Computed values

In vacancy decorated with 3 H atoms near the amorphous HfO2/amorphous In2O3 interface, at a depth of 3.0 Å in amorphous In2O3 from interface 1; HSE06 (remark: one site in one model; one charge is only metastable; the glass itself may hold the carrier; this method missed its lab check); transition level above valence band of amorphous In2O3 (+2/+1) 2.13 eV